DFT results

DFT-r2SCAN gives B24C5As [#1] (near configuration) a shortest As–As distance of 3.046 Å.